Task: estimate the RPBE on rescaled rev-vdW-DF2 geometries result for inward diffusion of N at the Rh(100) surface (the most weakly bound atom of an adsorbed layer of 10.4 N atoms/nm² (6 per cell), with the others left on the surface, from its most stable site on the surface to that up to 2.15 Å deep) (remark: not checked against measurements; metastable, as a structure with two adatoms bonded lies lower; a lower route may have been missed).
Answer: overall ΔE‡ (no ZPE correction) 0.72 eV

Q: What does RPBE//r2SCAN+rVV10 give for the reaction O-H* + WCl6 → O-WCl5* + HCl (first ligand exchange) on hydroxylated α-Al$_{2}$O$_{3}$(0001) with 15.3 bridging OH per nm² (computational cell spanning 1.37 nm^2) (remark: r2SCAN+rVV10 missed its lab check on barriers; a higher saddle may lie on the way; other bonds change too; the saddle covers only a later part of the step)?
A: The overall barrier height including desorption, max(E$_{j}$ − E$_{i}$) over all states i and later states j is 0.88 eV.

Task: estimate the rev-vdW-DF2//r2SCAN+rVV10 result for the etch step *WF5 + *F → WF6(g) (the W is an adatom, and takes F from the terrace) on W(110) with 0.9 F per nm² on its terrace (1.13 nm² cell) (remark: not checked against measurements; a higher saddle may lie on the way; the initial surface has a lower form; the path was followed in a higher electronic state; the saddle may be that of another motion).
Answer: highest overall barrier between any state and a later state, with the desorption step counted 3.03 eV

Q: What does RPBE on rescaled rev-vdW-DF2 geometries give for inward diffusion of O at the Si-terminated C49-TiSi2(021) surface (axes a < c < b, 1.2 O atoms/nm², from its most stable site up to 2.37 Å deep to that 2.37 to 4.73 Å deep) (remark: not checked against measurements; the real surface would probably be partly covered by its own adatoms; metastable, as a structure with a displaced host atom lies lower)?
A: The overall ΔE‡ (no ZPE correction) is 1.00 eV.

Q: What does r2SCAN+rVV10 give for the reaction O-H* + SnCl4 → O-SnCl3* + HCl (first ligand exchange) on hydroxylated β-Ga$_{2}$O$_{3}$(010) with 5.8 terminal and 5.8 bridging OH/nm² (1.37 nm² simulation cell) (remark: this method missed its lab check on barriers; the path ends above the lowest product, and the step's own rise may be far lower)?
A: The energetic span δE, max(E$_{j}$ − E$_{i}$) with state j after state i, desorption included is 1.44 eV.

Task: estimate the rev-vdW-DF2//r2SCAN+rVV10 result for the reaction N-H* + Sb(NMe2)3 → N-Sb(NMe2)2* + HNMe2 (first ligand exchange) on β-Si$_{3}$N$_{4}$(0001) terminated with 6.0 NH$_{2}$ and 6.0 NH groups per nm² (1.50 nm² simulation cell) (remark: r2SCAN+rVV10 missed its lab check on barriers; includes a rearrangement after desorption).
Answer: energetic span δE, max(E$_{j}$ − E$_{i}$) with state j after state i, desorption included 0.79 eV

Task: estimate the r2SCAN+rVV10 on rescaled rev-vdW-DF2 geometries result for inward diffusion of N at the Si-terminated (011) surface of RhSi in the MnP structure (b < a < c setting, least strongly bound atom of a 5.1 nm⁻² N adlayer (4/cell), the rest staying adsorbed, lowest-energy surface site → lowest-energy site ≤ 2.15 Å deep) (remark: not checked against measurements; metastable, as a structure with another adatom moved lies lower; the saddle leads to a state with another adatom moved).
Answer: overall ΔE‡ (no ZPE correction) 1.73 eV

Task: estimate the rev-vdW-DF2 result for inward diffusion of O at the Si-terminated IrSi(011) surface (axes b < a < c, the most weakly bound atom of an adsorbed layer of 5.1 O atoms/nm² (4 per cell), with the others left on the surface, from its most stable site on the surface to that up to 2.15 Å deep) (remark: not checked against measurements; the layer reconstructs the surface, and other reconstructions may be lower; metastable, as a structure with a displaced host atom lies lower; a whole plane shifted sideways, so it may depend on the slab's size; the saddle leads to a state with another adatom moved).
Answer: overall ΔE‡ (no ZPE correction) 1.30 eV